PbGeO4 (I41md, #109) / DFT-PBEsol (remark: doubtful: the cell and its end members may not have kept one structure) / mixing energy relative to PbO2 and GeO2 in the P42/mnm structure: 92.90 meV atom⁻¹